First-principles data

otherwise clean Si(001)-(2×1) surface, band of the bend of SnH bonded to three Si (2 modes per cell) at the reacting site before the step Cl* + H* → HCl(g) (at neighbouring atoms of two dimers in one row (Si-Cl and Sn-H)), 2.4 nm² supercell
functional: r2SCAN+rVV10
remark: not checked against measurements; this method's intensities are noisy on Si and Ge, and weak ones by twofold or more
infrared intensity per cell for polarization perpendicular to the surface: 0.1 km/mol

initially bare monoclinic HfO2(-111), then modified (O replaced by 2 Br: 0.8 per nm²), recoil ejection of Br from the surface, kick along the outward normal to the Br atom, which has 2 Br-Hf bonds to the surface and lies 0.20 Å below the highest atom, 1.31 nm² cell at 0 K, one trajectory after a recoil of 5.881 eV
functional: r2SCAN molecular dynamics
remark: the fragment may still share charge with the slab where its flight was stopped
increase in potential energy at t = 14.98 fs: 0.63 eV
increase in potential energy at t = 30.81 fs: 1.60 eV
increase in potential energy at t = 45.37 fs: 2.32 eV
increase in potential energy at t = 63.37 fs: 2.96 eV
increase in potential energy at t = 84.37 fs: 3.50 eV
increase in potential energy at t = 105.37 fs: 3.88 eV

AlRe₂ (space group I4/mmm, #139), single Al self-diffusion hop by the vacancy mechanism, 4.22 Å hop along (-1, 1, 0) in fractional coordinates
functional: RPBE + a wind-force scattering model
remark: the same calculation in r2SCAN missed its lab check; its sign is often wrong in transition metals
wind effective valence times resistivity, K, with the current parallel to the atomic jump (negative sign for a wind force along the electron flow): 63 μΩ cm

tetragonal (P42/nmc) Hf0.5Zr0.5O2 with Sr on 3.12% of the cation sites and compensating vacancies on 1.56% of the O sites, clamped to the polar phase's (111) plane at 0% biaxial strain, in its own lowest orientation, one quasi-random Zr16Hf15SrO63 cell
functional: r2SCAN+rVV10
volume per cation: 33.55 Å^3
average in-plane stress (positive = tensile, negative = compressive): -0.3 GPa

ZnCl_ads on molybdenum (110)
functional: RPBE//rev-vdW-DF2
remark: the same calculation in rev-vdW-DF2 missed its lab check; some starts fell apart, so it may be short-lived
formation energy referenced to solid Zn and gas-phase HCl and H₂: -1.50 eV

(111) surface of iridium with 25% of its fcc hollows occupied by oxygen in a 2×2 superstructure, O atom (bonded to C; one of 6 alike) of intact adsorbed dicobalt hexacarbonyl tert-butylacetylene, coverage 0.98 × 10¹⁴ cm⁻²
functional: RPBE ΔSCF on r2SCAN+rVV10 geometries
remark: its lab check passed, but had no case like this; at best metastable, as a reacted form is lower; a charge-transfer final state, so the main line may lie higher
O 1s BE (vs. EF, one-point calibration to experiment): 533.15 eV

amorphous In-Ga-Zn oxide (In:Ga:Zn = 5:1:3), O atom (bonded to 3 In and 1 Zn; 3.12 Å from the defect) (the lower in shift of 2 such) at an O vacancy holding one H (charge +1; as H on metal; the missing O was bonded to 3 In and 1 Zn; nearest metals In at 2.0 Å, In at 2.4 Å, In at 2.5 Å, Zn at 2.9 Å and In at 3.4 Å)
functional: r2SCAN
remark: not checked against measurements; a learned potential made the glass; the structure isn't a minimum in HSE06; without the cell's charged background, about 0.2 eV higher per unit of positive charge; with the core hole its sign may differ
initial-state chemical shift of the O 1s binding energy from its mean in the defect-free film: 0.08 eV
initial-state O 1s core-level binding energy shift relative to the same atom in the defect-free structure: -0.11 eV

the reaction Ru(C2H5)F4* → Ru(C2H4)F4* + H* on Al-terminated RuAl(100)
functional: harmonic transition-state theory on RPBE//rev-vdW-DF2
log10 kf(200 °C) in s⁻¹: -12.5
log10 kf(300 °C) in s⁻¹: -8.3
log10 kf(400 °C) in s⁻¹: -5.3
log₁₀(k_−1/s⁻¹), reverse step, per site with θ = 1 for each reacting adsorbate, T = 300 °C: -7.7

CHNC(CH₃)NC* dissociation to CNC(CH₃)NC* + H* at the (0001) surface of ruthenium
functional: harmonic transition-state theory on rev-vdW-DF2
remark: this method missed its lab check on barriers
log10 kf(200 °C) in s⁻¹: 10.2
log10 kf(300 °C) in s⁻¹: 10.7
log10 kf(400 °C) in s⁻¹: 11.0
log₁₀(k_−1/s⁻¹), reverse step, per site with θ = 1 for each reacting adsorbate, T = 300 °C: 6.7

an isolated pair of neutral W and Pt atoms, lowest electronic state found, positive if the Pt end is positive
functional: scalar-relativistic r2SCAN
dipole moment at R = 1 Å: -3.12 D
dipole moment at R = 1.1 Å: -1.03 D
dipole moment at R = 1.2 Å: -1.19 D
dipole moment at R = 1.3 Å: -1.35 D
dipole moment at R = 1.4 Å: -1.62 D
dipole moment at R = 1.5 Å: 0.92 D

removal of one hydrogen atom from an isolated SiHF₃ molecule to leave SiF₃
functional: B2GP-PLYP-D3(BJ)//ωB97X-D3(BJ)
remark: not checked against measurements
bond dissociation energy (BDE) at 0 K: 4.18 eV

dissociative electron attachment to gas-phase CBrI₃ yielding CI₃⁻ + Br
functional: PBE0-D3(BJ)//ωB97X-D3(BJ)
remark: not checked against measurements
thermodynamic energy threshold E_thr at 0 K: -0.23 eV